crystal; symmetry; case; theory; remark; result
RbAuO2; Cmcm; electrons; HSE06 + spin-orbit coupling; -; "thermopower at 900 K for a doping level of 1e+18 cm⁻³ -784 uV/K; thermopower at 900 K for a doping level of 1e+19 cm⁻³ -586 uV/K; thermopower at 900 K for a doping level of 1e+20 cm⁻³ -389 uV/K; thermopower at 900 K for a doping level of 1e+21 cm⁻³ -201 uV/K"
F7PSn; P1, triclinic; valence-band holes; r2SCAN + spin-orbit coupling; The holes are so heavy that they may hop rather than move in bands, which the calculation assumes; "thermopower at 900 K for a doping level of 1e+18 cm⁻³ 804 uV/K; thermopower at 900 K for a doping level of 1e+19 cm⁻³ 605 uV/K; thermopower at 900 K for a doping level of 1e+20 cm⁻³ 407 uV/K; thermopower at 900 K for a doping level of 1e+21 cm⁻³ 210 uV/K"
CaGe2MgO6; C2/c, monoclinic; conduction-band electrons; r2SCAN + spin-orbit coupling; -; "thermopower at 900 K for a doping level of 1e+18 cm⁻³ -524 uV/K; thermopower at 900 K for a doping level of 1e+19 cm⁻³ -327 uV/K; thermopower at 900 K for a doping level of 1e+20 cm⁻³ -148 uV/K"
W3MoSe8; P-6m2; electrons; r2SCAN + spin-orbit coupling; The undoped crystal's own electrons and holes change the coefficient by 10 μV/K or more up to 10¹⁸ per cm³ at 900 K, and the second set's often at heavier doping and lower temperature too. Those values hang on the gap, and on giving electrons and holes the same relaxation time. r2SCAN usually makes a gap too narrow. HSE06 gives these bands a gap of 1.31 eV; "thermopower at 900 K for a doping level of 1e+18 cm⁻³ -520 uV/K; thermopower at 900 K for a doping level of 1e+19 cm⁻³ -523 uV/K; thermopower at 900 K for a doping level of 1e+20 cm⁻³ -330 uV/K; thermopower at 900 K for a doping level of 1e+21 cm⁻³ -148 uV/K"
AgCuHgS4Sn; I-4, tetragonal; valence-band holes; HSE06 + spin-orbit coupling; -; "thermopower at 900 K for a doping level of 1e+18 cm⁻³ 174 uV/K; thermopower at 900 K for a doping level of 1e+19 cm⁻³ 522 uV/K; thermopower at 900 K for a doping level of 1e+20 cm⁻³ 338 uV/K; thermopower at 900 K for a doping level of 1e+21 cm⁻³ 154 uV/K"
Cu2GeHgS2Se2; Fmm2, orthorhombic; valence-band holes; r2SCAN + spin-orbit coupling; The undoped crystal's own electrons and holes change the coefficient by 10 μV/K or more up to 10¹⁸ per cm³ at 300 K, up to 10¹⁹ at 600 K and up to 10²⁰ at 900 K, and the second set's often at heavier doping and lower temperature too. Those values, of which some even have their sign reversed, hang on the gap, and on giving electrons and holes the same relaxation time. r2SCAN usually makes a gap too narrow. HSE06 gives these bands a gap of 0.81 eV; "thermopower at 900 K for a doping level of 1e+18 cm⁻³ -93 uV/K; thermopower at 900 K for a doping level of 1e+19 cm⁻³ -30 uV/K; thermopower at 900 K for a doping level of 1e+20 cm⁻³ 290 uV/K; thermopower at 900 K for a doping level of 1e+21 cm⁻³ 175 uV/K"
HfO2; Pbca, orthorhombic; valence-band holes; HSE06 + spin-orbit coupling; -; "thermopower at 900 K for a doping level of 1e+18 cm⁻³ 780 uV/K; thermopower at 900 K for a doping level of 1e+19 cm⁻³ 582 uV/K; thermopower at 900 K for a doping level of 1e+20 cm⁻³ 383 uV/K; thermopower at 900 K for a doping level of 1e+21 cm⁻³ 184 uV/K"
CaF12Sb2; P-1, triclinic; valence-band holes; r2SCAN + spin-orbit coupling; The holes are so heavy that they may hop rather than move in bands, which the calculation assumes; "thermopower at 900 K for a doping level of 1e+18 cm⁻³ 956 uV/K; thermopower at 900 K for a doping level of 1e+19 cm⁻³ 758 uV/K; thermopower at 900 K for a doping level of 1e+20 cm⁻³ 560 uV/K; thermopower at 900 K for a doping level of 1e+21 cm⁻³ 361 uV/K"
In3S5Tl; C2/m, monoclinic; valence-band holes; r2SCAN + spin-orbit coupling; -; "thermopower at 900 K for a doping level of 1e+18 cm⁻³ 772 uV/K; thermopower at 900 K for a doping level of 1e+19 cm⁻³ 574 uV/K; thermopower at 900 K for a doping level of 1e+20 cm⁻³ 377 uV/K; thermopower at 900 K for a doping level of 1e+21 cm⁻³ 197 uV/K"
Cs2HgPdCl6; I4/mmm; holes; r2SCAN + spin-orbit coupling; The undoped crystal's own electrons and holes change the coefficient by 10 μV/K or more up to 10¹⁸ per cm³ at 900 K, and the second set's often at heavier doping and lower temperature too. Those values hang on the gap, and on giving electrons and holes the same relaxation time. r2SCAN usually makes a gap too narrow. HSE06 gives these bands a gap of 2.15 eV; "thermopower at 900 K for a doping level of 1e+18 cm⁻³ 528 uV/K; thermopower at 900 K for a doping level of 1e+19 cm⁻³ 527 uV/K; thermopower at 900 K for a doping level of 1e+20 cm⁻³ 333 uV/K; thermopower at 900 K for a doping level of 1e+21 cm⁻³ 138 uV/K"
Hf7O16Zr; I-4m2, tetragonal; conduction-band electrons; HSE06 + spin-orbit coupling; -; "thermopower at 900 K for a doping level of 1e+18 cm⁻³ -735 uV/K; thermopower at 900 K for a doping level of 1e+19 cm⁻³ -537 uV/K; thermopower at 900 K for a doping level of 1e+20 cm⁻³ -340 uV/K; thermopower at 900 K for a doping level of 1e+21 cm⁻³ -155 uV/K"
Ge4O9Sn; C2, monoclinic; valence-band holes; HSE06 + spin-orbit coupling; -; "thermopower at 900 K for a doping level of 1e+18 cm⁻³ 815 uV/K; thermopower at 900 K for a doping level of 1e+19 cm⁻³ 616 uV/K; thermopower at 900 K for a doping level of 1e+20 cm⁻³ 418 uV/K; thermopower at 900 K for a doping level of 1e+21 cm⁻³ 217 uV/K"
Ag4Se4Ti; I-42m, tetragonal; conduction-band electrons; r2SCAN + spin-orbit coupling; The undoped crystal's own electrons and holes change the coefficient by 10 μV/K or more up to 10¹⁸ per cm³ at 900 K, and the second set's often at heavier doping and lower temperature too. Those values hang on the gap, and on giving electrons and holes the same relaxation time. r2SCAN usually makes a gap too narrow. HSE06 gives these bands a gap of 1.92 eV; "thermopower at 900 K for a doping level of 1e+18 cm⁻³ -652 uV/K; thermopower at 900 K for a doping level of 1e+19 cm⁻³ -537 uV/K; thermopower at 900 K for a doping level of 1e+20 cm⁻³ -341 uV/K; thermopower at 900 K for a doping level of 1e+21 cm⁻³ -157 uV/K"
Ag3S8Sc3Zr; R-3m, rhombohedral; valence-band holes; HSE06 + spin-orbit coupling; -; "thermopower at 900 K for a doping level of 1e+18 cm⁻³ 744 uV/K; thermopower at 900 K for a doping level of 1e+19 cm⁻³ 545 uV/K; thermopower at 900 K for a doping level of 1e+20 cm⁻³ 347 uV/K; thermopower at 900 K for a doping level of 1e+21 cm⁻³ 152 uV/K"
Cs3GeF7; P4/mbm; holes; HSE06 + spin-orbit coupling; -; "thermopower at 900 K for a doping level of 1e+18 cm⁻³ 852 uV/K; thermopower at 900 K for a doping level of 1e+19 cm⁻³ 654 uV/K; thermopower at 900 K for a doping level of 1e+20 cm⁻³ 455 uV/K; thermopower at 900 K for a doping level of 1e+21 cm⁻³ 255 uV/K"
GeSbTe3; R-3, rhombohedral; valence-band holes; HSE06 + spin-orbit coupling; -; "thermopower at 900 K for a doping level of 1e+18 cm⁻³ -52 uV/K; thermopower at 900 K for a doping level of 1e+19 cm⁻³ 273 uV/K; thermopower at 900 K for a doping level of 1e+20 cm⁻³ 234 uV/K; thermopower at 900 K for a doping level of 1e+21 cm⁻³ 72 uV/K"